DFT results

Crystal & Case & Theory & Remark & Passivation reaction energy (negative if exothermic) exchanging atoms with orthorhombic S8, Fermi level at mid-gap of amorphous InGaZnO4 [eV] & Passivation reaction energy (negative if exothermic) from H2S, releasing H2, Fermi level at mid-gap of amorphous InGaZnO4 [eV] \\
\hline
V_O–S complex near the a-Al2O3/a-InGaZnO4 interface & 0.4 Å into the amorphous Al2O3 from interface 2 & HISS & one site in one model; includes a wider rearrangement of the stack; a lower state of another sort isn't counted; an unsure charge correction; a lower structure may be missing; the defect moves or rebonds away from this site; its depth differs with its charge; not checked against measurements & -1.25 & -0.75 \\